In3P2As (I4/mmm), In-site Al (Al_In) (next to 1 As and 5 P), 1/15 substitution by optB88-vdW => density of states within about 0.4 eV of the Fermi level 0.473 states/eV per atom